Calculated properties

Formula & Symmetry & Case & Functional & Remark & E$_{f}$ [eV] \\
\hline
K2Na2SSe & P4mm & neutral H interstitial, 24-atom cell, from the pure elements & N12 & doubtful: it includes the strain energy of another functional's geometry & 2.01 \\
ZrAu$_{6}$Ag & C2/m, No. 12 & neutral Zr vacancy, 32-atom supercell, referenced to the pure elements & r2SCAN meta-GGA & - & 2.67 \\
MgFeRhPt & F-43m, No. 216 & neutral antisite Mg on the Fe sublattice, 32-atom supercell, referenced to the pure elements & DFT (PBEsol) & - & -1.48 \\
NaCaLaF$_{6}$ & P3, No. 143 & neutral F vacancy (next to 2 Ca, 8 F, 1 La and 1 Na), 27-atom supercell, referenced to the pure elements & r2SCAN meta-GGA & - & 6.84 \\
In$_{7}$NAs$_{6}$ & R3m, No. 160 & neutral In vacancy (site 2 of 7), 42-atom supercell, referenced to the pure elements & HSE06 hybrid DFT & doubtful: the cell isn't fully relaxed & 1.81 \\
In4NPAs2 & P-42m & neutral In vacancy, 32-atom cell, from the pure elements & r2SCAN meta-GGA & - & 3.53 \\
Ti$_{3}$Ru$_{2}$Sn$_{3}$ & P-62m, No. 189 & neutral antisite Sn on the Ru sublattice, 24-atom supercell, referenced to the pure elements & AM05 & - & 1.33 \\
AuAgS$_{4}$ & P2/c, No. 13 & neutral Ag vacancy, 24-atom supercell, referenced to the pure elements & r²SCAN+D3(BJ)-ATM & - & 0.94 \\